DFT results

With r2SCAN, we obtain for double perovskite Ba2HoNbO6 a net magnetization of 0.4 Bohr magnetons per atom.
With HSE06, we obtain for Mg3CdS4 (P-43m, no. 215) a volume per atom of 23 Å³ per atom.
Calculations on the As_Sb defect in Ti10Al3Sb3 (P-62m, no. 189) (site fraction 1/6) with SCAN+rVV10 yield a N(E) within ~0.4 eV of EF of 0.776 states/eV per atom.
Calculations on the (100) surface of Cu2ZnO3 (Pmmn, no. 59) (slab thickness = 3.9 Å) with WC yield a CBM depth below vacuum of 5.5 eV.